First-principles data

formula & space group & case & method & remark & result \\
\hline
Sr2LaSbO6 & P21/c & neutral Sr vacancy, 40-atom cell, from the pure elements & r2SCAN & - & E$_{form}$ 9.11 eV \\
Ta$_{7}$Nb$_{5}$ & Cmmm, No. 65 & molybdenum incorporated on the niobium sublattice (site 3 of 3), 1 out of 10 & PBEsol & - & mean density of states in a window of roughly ±0.4 eV centred on E$_{F}$ 1.303 states/eV per atom \\
Zr2Cu2Si2AsP & P4mm & neutral As vacancy, 32-atom cell & HSE06 & - & mean density of states in a window of roughly ±0.4 eV centred on E$_{F}$ 0.191 states/eV per atom \\
GaAl4As4Sb & I-4m2 & (100) surface, 8.2 Å film & HSE06 & - & ionization potential 5.40 eV \\
Sn$_{5}$BiSe$_{6}$ & C2/m, No. 12 & lead incorporated on the tin sublattice (site 3 of 3), 1 out of 20 & r2SCAN & doubtful: the cells may differ in a second way, such as a distortion that only some of them made, so their differences needn't come from the stated change & mean density of states in a window of roughly ±0.4 eV centred on E$_{F}$ 0.329 states/eV per atom \\
CsPbBiCl$_{6}$ & P312, No. 149 & neutral chlorine interstitial, 27-atom simulation cell & PBEsol & - & net μ$_{spin}$ per cell 1 μB; maximum atom-resolved spin moment 0.181 μB \\
Y$_{2}$PdGe$_{2}$(100) surface & P4/mbm, No. 127 & t$_{film}$ = 10.1 Å & PET-MAD-S 1.6 (machine-learned potential) & - & E$_{surf}$ 1.33 J/m2 \\
ZrSn$_{3}$Se$_{8}$ & P2/m, No. 10 & - & r2SCAN+D3(BJ) & - & unit-cell parameter a 6.244 Å; lattice parameter b 7.646 Å; c lattice constant 6.629 Å; density 5.662 g cm⁻³; average nearest-neighbor distance 2.704 Å; β (conventional cell) 90.36 deg \\
Y$_{4}$Ga$_{2}$N & I4/mmm, No. 139 & - & HSE06 & - & mean density of states in a window of roughly ±0.2 eV centred on E$_{F}$ 0.393 states/eV per atom \\
ThCrS$_{3}$(100) surface & Pnma, No. 62 & t$_{film}$ = 14.2 Å & HSE06 & not the ground state; doubtful: it includes the strain energy of another functional's geometry & E$_{surf}$ 0.56 J/m2 \\
TaNbCr2Mo8 & C2/m & - & PET-OMat-S (machine-learned potential) & - & polycrystalline shear wave velocity 3.064 km s⁻¹; θ$_{D}$ from the mean sound velocity 409.6 K \\
ZrTaC & C2/m & - & SG4 & doubtful: it includes the strain energy of another functional's geometry & formation energy from the elements -0.62 eV atom⁻¹ \\